attack of two HF molecules in water that cleaves the Ga–N bond of Ga(OH)₂(H₂O)-NHGa(OH)₂(H₂O) (a molecular model of GaN), 3 further explicit waters, etchant at 1 mol/L, its parts already together, a path on which the metal first binds the new group | ωB97M-V/SMD//B3LYP-D4 (remark: this method missed its lab check; includes the metal's uptake of water; the metal may hold too few waters; forms with a further bridge, which can be much lower, were left out) | electronic complexation energy (reactant complex minus separated reactants) -110.4 kJ mol⁻¹ | electronic energy change from the isolated reactants to the first TS (gallium–fluorine bond formation and hydrogen transfer) -85.1 kJ mol⁻¹ | electronic energy of intermediate I1 (bond retained, non-aqua ligand newly attached to the metal) measured from the separated-reactant limit -111.7 kJ mol⁻¹ | electronic energy at the second saddle point (forming Ga···F bond) with the separated reactants taken as zero -95.2 kJ mol⁻¹ | electronic energy of the second intermediate (bond intact, new non-water ligand on the metal) relative to separated reactants -157.6 kJ mol⁻¹ | electronic energy of the product complex relative to the isolated reactants -155.1 kJ mol⁻¹
Si(NHSiH₃)(OH)₂-NHSiH₃ + H2O reaction in aqueous solution (Si–N cleavage, silicon nitride cluster model), 3 further explicit waters, in pure water, associative path | ωB97M-V/SMD//B3LYP-D4 (remark: this method missed its lab check) | electronic complexation energy (reactant complex minus separated reactants) -38.8 kJ mol⁻¹ | electronic energy of the first saddle point (Si–O bond making with 2 H transfers) relative to the separated-reactant asymptote 31.1 kJ mol⁻¹ | electronic energy of adduct IM1 with respect to the separated reactants 24.8 kJ mol⁻¹ | electronic energy of the second transition state (hydrogen transfer) with respect to the isolated reactants 24.8 kJ mol⁻¹ | electronic energy of the second reaction intermediate (adduct) measured from the reactants at infinite separation -37.5 kJ mol⁻¹ | electronic energy of the third transition state (Si–N bond breaking) with respect to the separated reactants -34.3 kJ mol⁻¹
aqueous hydrolysis of the silicon model compound SiF₃-Si(SiH₃)₃ at the Si-Si bond, 3 further explicit waters, in pure water, associative path | ωB97M-V/SMD//B3LYP-D4 (remark: this method missed its lab check) | electronic complexation energy (reactant complex minus separated reactants) -28.3 kJ mol⁻¹ | electronic energy change from the isolated reactants to the first TS (silicon–oxygen bond formation and hydrogen transfer) 0.6 kJ mol⁻¹ | electronic energy of adduct IM1 with respect to the separated reactants -48.2 kJ mol⁻¹ | TS2 electronic energy referenced to the free reactants (Si-Si bond-breaking step) 14.9 kJ mol⁻¹ | ΔE_elec of INT2 (bond broken, new group on the center) vs. separated reactants 5.2 kJ mol⁻¹ | electronic energy of the third transition state (3 hydrogen transfers) with respect to the isolated reactants 20.9 kJ mol⁻¹
aqueous cleavage of the Si-H bond of Si(AsH2)(SiH3)(OH)-H (a cluster model of silicon with arsenic) by OH⁻, 3 further explicit waters, etchant at 1 mol/L, associative path | ωB97M-V/SMD//B3LYP-D4 (remark: this method missed its lab check) | electronic complexation energy (reactant complex minus separated reactants) -76.7 kJ mol⁻¹ | electronic energy of the first saddle point (Si–O bond formation) measured from the separated reactants -37.2 kJ mol⁻¹ | electronic energy of adduct IM1 with respect to the separated reactants -74.1 kJ mol⁻¹ | ΔE(TS2, Si–H cleavage) relative to separated reactants -18.3 kJ mol⁻¹ | ΔE_elec of INT2 (bond broken, new group on the center) vs. separated reactants -40.5 kJ mol⁻¹ | electronic energy of TS3 (H transfer) relative to the separated reactants -35.9 kJ mol⁻¹
aqueous cleavage of the Si-Si bond of SiH3-SiH3 (a cluster model of silicon) by water (helped by HF), 3 further explicit waters, etchant at 1 mol/L, direct path with no adduct | ωB97M-V/SMD//B3LYP-D4 (remark: this method missed its lab check) | electronic complexation energy (reactant complex minus separated reactants) -16.7 kJ mol⁻¹ | electronic energy of the transition state relative to the separated reactants (Si-O forms, Si-Si breaks and 5 H transfers) 99.6 kJ/mol | electronic energy of the product complex relative to the isolated reactants -89.6 kJ mol⁻¹
HF₂⁻-mediated Si–O bond scission in [Si(OH)₃–OB(OH)₃]⁻ (borosilicate glass cluster model) in water, 3 further explicit waters, etchant at 1 mol/L, associative path | ωB97M-V/SMD//B3LYP-D4 (remark: this method missed its lab check; continuum solvation is poor at so high a charge) | electronic complexation energy (reactant complex minus separated reactants) -73.3 kJ mol⁻¹ | electronic energy of the first saddle point (Si–F bond formation) measured from the separated reactants -32.7 kJ mol⁻¹ | E_elec rel. to isolated reactants (INT, adduct) -44.1 kJ mol⁻¹ | Eel(TS2, Si–O breaking and 2 H transfers) − Eel(separated reactants) -4.6 kJ mol⁻¹ | electronic energy of the product complex relative to the isolated reactants -74.5 kJ mol⁻¹
breaking of the Si–O bond in the SiO₂ model compound Si(OSiH₃)F₂-OSiH₃ by HF combined with HCl under aqueous conditions, 3 further explicit waters, etchant at 1 mol/L, its parts already together, associative path | ωB97M-V/SMD//B3LYP-D4 (remark: this method missed its lab check) | electronic complexation energy (reactant complex minus separated reactants) -38.2 kJ mol⁻¹ | electronic energy change from the isolated reactants to the first TS (silicon–fluorine bond formation and hydrogen transfer) -22.5 kJ mol⁻¹ | electronic energy of adduct IM1 with respect to the separated reactants -53.7 kJ mol⁻¹ | electronic energy of the second transition state (hydrogen transfer) with respect to the isolated reactants -27.7 kJ mol⁻¹ | electronic energy of the second reaction intermediate (adduct) measured from the reactants at infinite separation -37.3 kJ mol⁻¹ | electronic energy of the third transition state (Si–O bond breaking) with respect to the separated reactants -30.1 kJ mol⁻¹
the aqueous cleavage of the Y-O bond of YCl2(H2O)-OY(OH)2(H2O) (a cluster model of Y2O3) by F⁻, 3 further explicit waters, etchant at 1 mol/L, a path on which the metal first binds the new group | ωB97M-V/SMD//B3LYP-D4 (remark: this method missed its lab check; includes the metal's uptake of water; the metal may hold too few waters; forms with a further bridge, which can be much lower, were left out) | electronic complexation energy (reactant complex minus separated reactants) -178.8 kJ mol⁻¹ | electronic energy of the first saddle point (Y–F bond formation) measured from the separated reactants -158.7 kJ mol⁻¹ | relative electronic energy of the intermediate with the bond uncleaved and a new ligand other than water at the metal center (separated reactants = 0) -194.8 kJ mol⁻¹ | ΔE(TS2, Y–O cleavage) relative to separated reactants -133.9 kJ mol⁻¹ | electronic energy of the product complex relative to the isolated reactants -145.2 kJ mol⁻¹
the aqueous cleavage of the Si-N bond of Si(NH2)2(OH)-NHSiH3 (a cluster model of silicon nitride) by HF2⁻ with NH4⁺, 3 further explicit waters, etchant at 1 mol/L, its parts already together, associative path | ωB97M-V/SMD//B3LYP-D4 (remark: this method missed its lab check) | electronic complexation energy (reactant complex minus separated reactants) -68.1 kJ mol⁻¹ | electronic energy of the first saddle point (Si–F bond formation) measured from the separated reactants -49.8 kJ mol⁻¹ | electronic energy of adduct IM1 with respect to the separated reactants -114.4 kJ mol⁻¹ | electronic energy of the second transition state (hydrogen transfer) with respect to the isolated reactants -83.4 kJ mol⁻¹ | electronic energy of the second reaction intermediate (adduct) measured from the reactants at infinite separation -97.0 kJ mol⁻¹ | relative electronic energy of TS3 (Si–F bond forming, separated reactants = 0) -68.8 kJ mol⁻¹
aqueous-phase rupture of the Hf–N linkage in Hf(OH)₃-NHHf(OH)₃, a molecular model of surface-oxidised hafnium nitride, by HF together with H₃O⁺, 3 further explicit waters, etchant at 1 mol/L, its parts already together, a path on which the metal first binds the new group | ωB97M-V/SMD//B3LYP-D4 (remark: this method missed its lab check; includes the metal's uptake of water; the metal may hold too few waters; forms with a further bridge, which can be much lower, were left out) | electronic complexation energy (reactant complex minus separated reactants) -286.8 kJ mol⁻¹ | electronic energy of the first saddle point (Hf–F bond formation) measured from the separated reactants -258.7 kJ mol⁻¹ | relative electronic energy of the intermediate with the bond uncleaved and a new ligand other than water at the metal center (separated reactants = 0) -339.1 kJ mol⁻¹ | electronic energy of the product complex relative to the isolated reactants -394.4 kJ mol⁻¹
Si nitride Si-N bond cleavage by HF₂⁻ (Si(NH₂)₂F-NHSiH₃ cluster, aqueous phase), 3 further explicit waters, etchant at 1 mol/L, associative path | ωB97M-V/SMD//B3LYP-D4 (remark: this method missed its lab check) | electronic complexation energy (reactant complex minus separated reactants) -44.9 kJ mol⁻¹ | electronic energy of the first saddle point (Si–F bond formation) measured from the separated reactants -32.6 kJ mol⁻¹ | electronic energy of adduct IM1 with respect to the separated reactants -110.1 kJ mol⁻¹ | electronic energy at the second saddle point (forming Si···F bond) with the separated reactants taken as zero -56.4 kJ mol⁻¹ | electronic energy of the second reaction intermediate (adduct) measured from the reactants at infinite separation -105.9 kJ mol⁻¹ | electronic energy of TS3 (H transfer) relative to the separated reactants -74.8 kJ mol⁻¹
the aqueous cleavage of the Si-Cl bond of Si(SiH3)3-Cl (a cluster model of silicon after a halogen's etch) by water, 3 further explicit waters, in pure water, associative path | ωB97M-V/SMD//B3LYP-D4 (remark: this method missed its lab check) | electronic complexation energy (reactant complex minus separated reactants) -29.1 kJ mol⁻¹ | E_elec rel. to isolated reactants (INT, adduct) -33.6 kJ mol⁻¹ | electronic energy of TS2 (Si-Cl bond cleavage and H transfer) relative to the separated reactants -20.7 kJ mol⁻¹ | electronic energy of the product complex relative to the isolated reactants -35.5 kJ mol⁻¹
aqueous-phase H₂O₂ oxidation of the Si(SiH₃)F₂-SiH₃ cluster model of Si at its Si-Si bond, 3 further explicit waters, etchant at 1 mol/L, multistep oxidation | ωB97M-V/SMD//B3LYP-D4 (remark: this method missed its lab check) | electronic complexation energy (reactant complex minus separated reactants) -33.5 kJ mol⁻¹ | electronic energy change from the isolated reactants to the first TS (silicon–oxygen bond formation and hydrogen transfer) -16.4 kJ mol⁻¹ | E_elec rel. to isolated reactants (INT, adduct) -21.3 kJ mol⁻¹ | electronic energy of the second transition state relative to the separated reactants (Si-O forms, Si-Si breaks, O-O breaks and H transfer) 5.0 kJ/mol | electronic energy of the product complex relative to the isolated reactants -588.0 kJ mol⁻¹
the aqueous cleavage of the Si-N bond of Si(OH)2F-NHSiH3 (a cluster model of silicon nitride) by acid hydrolysis with H3O⁺, 3 further explicit waters, etchant at 1 mol/L, associative path | ωB97M-V/SMD//B3LYP-D4 (remark: this method missed its lab check) | electronic complexation energy (reactant complex minus separated reactants) -32.7 kJ mol⁻¹ | electronic energy of the first saddle point (Si–O bond formation) measured from the separated reactants -29.7 kJ mol⁻¹ | electronic energy of adduct IM1 with respect to the separated reactants -60.9 kJ mol⁻¹ | electronic energy of the second transition state (hydrogen transfer) with respect to the isolated reactants -50.8 kJ mol⁻¹ | electronic energy of the second reaction intermediate (adduct) measured from the reactants at infinite separation -66.5 kJ mol⁻¹ | electronic energy of the third transition state (Si–N bond breaking) with respect to the separated reactants -39.8 kJ mol⁻¹
cleavage of the Ge–O bond by aqueous HF₂⁻ in the Ge(OH)₂F-OGe(OH)₃ cluster model of GeO₂, 3 further explicit waters, etchant at 1 mol/L, associative path | ωB97M-V/SMD//B3LYP-D4 (remark: this method missed its lab check) | electronic complexation energy (reactant complex minus separated reactants) -73.0 kJ mol⁻¹ | electronic energy change from the isolated reactants to the first TS (germanium–fluorine bond formation and hydrogen transfer) -69.8 kJ mol⁻¹ | electronic energy of adduct IM1 with respect to the separated reactants -106.5 kJ mol⁻¹ | electronic energy of the second transition state relative to the separated reactants (Ge-F forms and H transfer) -73.1 kJ/mol | electronic energy of the second reaction intermediate (adduct) measured from the reactants at infinite separation -100.6 kJ mol⁻¹ | electronic energy of TS3 (H transfer) relative to the separated reactants -96.2 kJ mol⁻¹
the aqueous cleavage of the Si-Si bond of Si(SiH3)2(OH)-SiH3 (a cluster model of silicon) by NH2O⁻, 3 further explicit waters, etchant at 1 mol/L, associative path | ωB97M-V/SMD//B3LYP-D4 (remark: this method missed its lab check) | electronic complexation energy (reactant complex minus separated reactants) -86.2 kJ mol⁻¹ | electronic energy change from the isolated reactants to the first TS (silicon–oxygen bond formation and hydrogen transfer) -56.1 kJ mol⁻¹ | electronic energy of adduct IM1 with respect to the separated reactants -75.3 kJ mol⁻¹ | TS2 electronic energy referenced to the free reactants (Si-Si bond-breaking step) -43.7 kJ mol⁻¹ | ΔE_elec of INT2 (bond broken, new group on the center) vs. separated reactants -59.0 kJ mol⁻¹ | electronic energy of TS3 (H transfer) relative to the separated reactants -47.6 kJ mol⁻¹
hydrolysis of the Si–Ge bond in the SiGe cluster model SiH(OH)₂-GeH₃ by H2O in aqueous solution, 3 further explicit waters, in pure water, associative path | ωB97M-V/SMD//B3LYP-D4 (remark: this method missed its lab check) | electronic complexation energy (reactant complex minus separated reactants) -41.4 kJ mol⁻¹ | electronic energy of the first saddle point (Si–O bond formation) measured from the separated reactants 2.9 kJ mol⁻¹ | electronic energy of adduct IM1 with respect to the separated reactants 1.7 kJ mol⁻¹ | ΔE(TS2, Si–Ge cleavage) relative to separated reactants 44.1 kJ mol⁻¹ | ΔE_elec of INT2 (bond broken, new group on the center) vs. separated reactants 21.4 kJ mol⁻¹ | electronic energy of TS3 (H transfer) relative to the separated reactants 24.0 kJ mol⁻¹
H₂SO₄-assisted hydrolysis of the Si–N bond in the silicon nitride cluster model SiF₃-NHSiH₃ in aqueous solution, 3 further explicit waters, etchant at 1 mol/L, its parts already together, associative path | ωB97M-V/SMD//B3LYP-D4 (remark: this method missed its lab check) | electronic complexation energy (reactant complex minus separated reactants) -26.6 kJ mol⁻¹ | electronic energy of the first saddle point (Si–O bond formation) measured from the separated reactants -21.2 kJ mol⁻¹ | electronic energy of adduct IM1 with respect to the separated reactants -39.8 kJ mol⁻¹ | electronic energy of the second transition state (hydrogen transfer) with respect to the isolated reactants -32.1 kJ mol⁻¹ | electronic energy of the second reaction intermediate (adduct) measured from the reactants at infinite separation -45.1 kJ mol⁻¹ | relative electronic energy of TS3 (Si–O bond forming, separated reactants = 0) -45.6 kJ mol⁻¹
aqueous cleavage of the Al-F bond of [AlF(H2O)4-F]⁺ by F⁻, 3 further explicit waters, etchant at 1 mol/L, a path on which the metal first binds the new group | ωB97M-V/SMD//B3LYP-D4 (remark: this method missed its lab check) | electronic complexation energy (reactant complex minus separated reactants) -96.5 kJ mol⁻¹ | electronic energy of the first saddle point (Al–F bond formation) measured from the separated reactants -56.7 kJ mol⁻¹ | relative electronic energy of the intermediate with the bond uncleaved and a new ligand other than water at the metal center (separated reactants = 0) -118.9 kJ mol⁻¹ | ΔE(TS2, Al–F cleavage) relative to separated reactants -56.0 kJ mol⁻¹ | electronic energy of the product complex relative to the isolated reactants -99.1 kJ mol⁻¹
aqueous Si-N scission with H₃PO₄ as the etching species (Si(CH₃)₃-NHSiH₃ cluster for SiCN), 3 further explicit waters, etchant at 1 mol/L, direct path with no adduct | ωB97M-V/SMD//B3LYP-D4 (remark: this method missed its lab check) | electronic complexation energy (reactant complex minus separated reactants) -52.8 kJ mol⁻¹ | electronic energy of the transition state relative to the separated reactants (Si-O forms and Si-N breaks) -30.8 kJ/mol | electronic energy of the product complex relative to the isolated reactants -109.9 kJ mol⁻¹
attack of H₃PO₄ in water that splits the In–N bond of [In(OH)₃–NH₂]⁻ (an anionic cluster modeling InN in an alkaline environment), 3 further explicit waters, etchant at 1 mol/L, a path on which the metal first binds the new group | ωB97M-V/SMD//B3LYP-D4 (remark: this method missed its lab check; includes the metal's uptake of water; the metal may hold too few waters) | electronic complexation energy (reactant complex minus separated reactants) -202.1 kJ mol⁻¹ | electronic energy of the first saddle point (In–O bond formation) measured from the separated reactants -193.1 kJ mol⁻¹ | relative electronic energy of the intermediate with the bond uncleaved and a new ligand other than water at the metal center (separated reactants = 0) -228.2 kJ mol⁻¹ | ΔE(TS2, In–N cleavage) relative to separated reactants -174.5 kJ mol⁻¹ | electronic energy of the product complex relative to the isolated reactants -198.2 kJ mol⁻¹
the aqueous cleavage of the In-As bond of In(OH)2(H2O)-AsH2 (a cluster model of InAs) by acid hydrolysis with H3O⁺, 3 further explicit waters, etchant at 1 mol/L, hydrolysis | ωB97M-V/SMD//B3LYP-D4 (remark: this method missed its lab check; includes the metal's uptake of water; the metal may hold too few waters) | electronic complexation energy (reactant complex minus separated reactants) -126.5 kJ mol⁻¹ | electronic energy of the first transition state relative to the separated reactants (3 H transfers) -2.8 kJ/mol | electronic energy of the intermediate relative to the separated reactants (with the bond whole and no new group other than water on the metal) -61.4 kJ/mol | ΔE(TS2, In–As cleavage) relative to separated reactants -43.6 kJ mol⁻¹ | electronic energy of the product complex relative to the isolated reactants -54.2 kJ mol⁻¹
Si–Ge oxidation by H₂O₂(aq) in SiGe modeled as the SiH₂F-GeH₃ cluster, 3 further explicit waters, etchant at 1 mol/L, multistep oxidation | ωB97M-V/SMD//B3LYP-D4 (remark: this method missed its lab check) | electronic complexation energy (reactant complex minus separated reactants) -30.2 kJ mol⁻¹ | electronic energy of the first saddle point (Si–O bond making with 2 H transfers) relative to the separated-reactant asymptote -1.2 kJ mol⁻¹ | E_elec rel. to isolated reactants (INT, adduct) -6.6 kJ mol⁻¹ | electronic energy of the second transition state relative to the separated reactants (Ge-O forms, Si-Ge breaks, O-O breaks and 2 H transfers) 34.5 kJ/mol | electronic energy of the product complex relative to the isolated reactants -496.1 kJ mol⁻¹
the aqueous cleavage of the Si-O bond of SiF2-O in the ring SiF2O(SiH2O)3 (a cluster model of SiO2) by water (helped by H3PO4), 3 further explicit waters, etchant at 1 mol/L, associative path | ωB97M-V/SMD//B3LYP-D4 (remark: this method missed its lab check) | electronic complexation energy (reactant complex minus separated reactants) -44.9 kJ mol⁻¹ | electronic energy of the first saddle point (Si–O bond formation) measured from the separated reactants -25.0 kJ mol⁻¹ | electronic energy of adduct IM1 with respect to the separated reactants -45.6 kJ mol⁻¹ | electronic energy of TS2 (2 H transfers) relative to the separated reactants -22.2 kJ mol⁻¹ | electronic energy of the second reaction intermediate (adduct) measured from the reactants at infinite separation -47.5 kJ mol⁻¹ | electronic energy of the third transition state relative to the separated reactants (Si-O breaks and 2 H transfers) -9.5 kJ/mol
aqueous Sc-O scission with HCl as the etching species (Sc(OH)F(H₂O)-OSc(OH)₂(H₂O) cluster for Sc₂O₃), 3 further explicit waters, etchant at 1 mol/L, its parts already together, a path on which the metal first binds the new group | ωB97M-V/SMD//B3LYP-D4 (remark: this method missed its lab check; includes the metal's uptake of water; the metal may hold too few waters; forms with a further bridge, which can be much lower, were left out) | electronic complexation energy (reactant complex minus separated reactants) -210.3 kJ mol⁻¹ | electronic energy of intermediate I1 (bond retained, non-aqua ligand newly attached to the metal) measured from the separated-reactant limit -203.6 kJ mol⁻¹ | electronic energy of TS2 (2 H transfers) relative to the separated reactants -144.9 kJ mol⁻¹ | electronic energy of the second intermediate (bond intact, new non-water ligand on the metal) relative to separated reactants -164.0 kJ mol⁻¹ | electronic energy of the third transition state (Sc–O bond breaking) with respect to the separated reactants -150.4 kJ mol⁻¹ | electronic energy of the product complex relative to the isolated reactants -174.1 kJ mol⁻¹
aqueous cleavage of the Sn-O bond of Sn(CH3)(OH)2-OSn(OH)2CH3 (a cluster model of a tin-oxo resist) by H2PO4⁻, 3 further explicit waters, etchant at 1 mol/L, a path on which the metal first binds the new group | ωB97M-V/SMD//B3LYP-D4 (remark: this method missed its lab check; includes the metal's uptake of water; the metal may hold too few waters; forms with a further bridge, which can be much lower, were left out) | electronic complexation energy (reactant complex minus separated reactants) -85.0 kJ mol⁻¹ | electronic energy of intermediate I1 (bond retained, non-aqua ligand newly attached to the metal) measured from the separated-reactant limit -120.3 kJ mol⁻¹ | electronic energy of the second transition state (hydrogen transfer) with respect to the isolated reactants -101.2 kJ mol⁻¹ | electronic energy of the second intermediate (bond intact, new non-water ligand on the metal) relative to separated reactants -106.0 kJ mol⁻¹ | electronic energy of the third transition state (Sn–O bond breaking) with respect to the separated reactants -76.0 kJ mol⁻¹ | electronic energy of the product complex relative to the isolated reactants -80.2 kJ mol⁻¹
the aqueous cleavage of the Ge-H bond of GeF3-H by HF, 3 further explicit waters, etchant at 1 mol/L, associative path | ωB97M-V/SMD//B3LYP-D4 (remark: this method missed its lab check) | electronic complexation energy (reactant complex minus separated reactants) -14.5 kJ mol⁻¹ | electronic energy of adduct IM1 with respect to the separated reactants -42.9 kJ mol⁻¹ | electronic energy of the second transition state relative to the separated reactants (Ge-F forms and H transfer) 0.8 kJ/mol | electronic energy of the second reaction intermediate (adduct) measured from the reactants at infinite separation -50.7 kJ mol⁻¹ | electronic energy of the third transition state relative to the separated reactants (Ge-H breaks and H transfer) 29.1 kJ/mol | electronic energy of the product complex relative to the isolated reactants -77.2 kJ mol⁻¹
H₃PO₄-mediated Si–N bond cleavage in the Si(NH₂)F₂-NHSiH₃ cluster model of SiN_x in water, 3 further explicit waters, etchant at 1 mol/L, associative path | ωB97M-V/SMD//B3LYP-D4 (remark: this method missed its lab check) | electronic complexation energy (reactant complex minus separated reactants) -38.5 kJ mol⁻¹ | electronic energy of adduct IM1 with respect to the separated reactants -106.9 kJ mol⁻¹ | electronic energy at the second saddle point (forming Si···O bond) with the separated reactants taken as zero -77.6 kJ mol⁻¹ | electronic energy of the second reaction intermediate (adduct) measured from the reactants at infinite separation -99.8 kJ mol⁻¹ | electronic energy of TS3 (H transfer) relative to the separated reactants -97.6 kJ mol⁻¹ | relative electronic energy of intermediate 3 (adduct, separated reactants as zero) -143.5 kJ mol⁻¹
reaction of HF₂⁻ with the cyclic Si(OH)₂O(SiH₂O)₂ cluster in water (strained SiO₂ model, breaking the Si–O bond of Si(OH)₂-O), 3 further explicit waters, etchant at 1 mol/L, associative path | ωB97M-V/SMD//B3LYP-D4 (remark: this method missed its lab check) | electronic complexation energy (reactant complex minus separated reactants) -53.1 kJ mol⁻¹ | electronic energy of the first saddle point (Si–F bond formation) measured from the separated reactants -29.5 kJ mol⁻¹ | E_elec rel. to isolated reactants (INT, adduct) -44.8 kJ mol⁻¹ | electronic energy of TS2 (Si-O bond cleavage and H transfer) relative to the separated reactants -35.5 kJ mol⁻¹ | electronic energy of the product complex relative to the isolated reactants -78.1 kJ mol⁻¹
the aqueous oxidation of the Si-C bond of Si(OH)3-CH2SiH3 (a cluster model of SiC or SiCO) by HO2⁻, 3 further explicit waters, etchant at 1 mol/L, multistep oxidation | ωB97M-V/SMD//B3LYP-D4 (remark: this method missed its lab check) | electronic complexation energy (reactant complex minus separated reactants) -74.5 kJ mol⁻¹ | electronic energy of the first saddle point (Si–O bond formation) measured from the separated reactants -38.7 kJ mol⁻¹ | E_elec rel. to isolated reactants (INT, adduct) -55.7 kJ mol⁻¹ | electronic energy of the product complex relative to the isolated reactants -388.1 kJ mol⁻¹
aqueous cleavage of the Hf-O bond of Hf(OH)3-OAl(OH)2(H2O) (a cluster model of doped or mixed HfO2) by HF2⁻, 3 further explicit waters, etchant at 1 mol/L, a path on which the metal first binds the new group | ωB97M-V/SMD//B3LYP-D4 (remark: this method missed its lab check; includes the metal's uptake of water; the metal may hold too few waters; forms with a further bridge, which can be much lower, were left out) | electronic complexation energy (reactant complex minus separated reactants) -158.3 kJ mol⁻¹ | electronic energy of the first saddle point (Hf–F bond formation) measured from the separated reactants -124.2 kJ mol⁻¹ | electronic energy of intermediate I1 (bond retained, non-aqua ligand newly attached to the metal) measured from the separated-reactant limit -197.0 kJ mol⁻¹ | electronic energy at the second saddle point (forming Hf···F bond) with the separated reactants taken as zero -137.3 kJ mol⁻¹ | electronic energy of the second intermediate (bond intact, new non-water ligand on the metal) relative to separated reactants -233.1 kJ mol⁻¹ | electronic energy of the third transition state (Hf–O bond breaking) with respect to the separated reactants -167.1 kJ mol⁻¹
NH₃-assisted hydrolysis of the Si–N bond in the silicon nitride cluster model Si(NH₂)₃-NH₂ in aqueous solution, 3 further explicit waters, etchant at 1 mol/L, associative path | ωB97M-V/SMD//B3LYP-D4 (remark: this method missed its lab check) | electronic complexation energy (reactant complex minus separated reactants) -43.3 kJ mol⁻¹ | electronic energy change from the isolated reactants to the first TS (silicon–oxygen bond formation and hydrogen transfer) -3.5 kJ mol⁻¹ | electronic energy of adduct IM1 with respect to the separated reactants -8.7 kJ mol⁻¹ | electronic energy of the second transition state (hydrogen transfer) with respect to the isolated reactants 1.3 kJ mol⁻¹ | electronic energy of the second reaction intermediate (adduct) measured from the reactants at infinite separation -65.6 kJ mol⁻¹ | relative electronic energy of intermediate 3 (adduct, separated reactants as zero) -69.4 kJ mol⁻¹